Q: What does r2SCAN+D3(BJ) give for InAl5P2As4 in P3m1?
A: The directional harmonic mean hole mass ⟨1/m_h*⟩⁻¹ is 0.310 m0 and the median of the energy distribution of optical transitions is 4.853 eV.